## monoclinic Pd<sub>3</sub>Ni<sub>5</sub>B<sub>4</sub> in Cm, no. 8
rSCAN results
density of electronic states g(E) within roughly 0.4 eV on either side of the Fermi level: 0.425 states/eV per atom

## 1T-NbSe2 in P-3m1
optB86b-vdW results
density of electronic states g(E) within roughly 0.4 eV on either side of the Fermi level: 0.550 states/eV per atom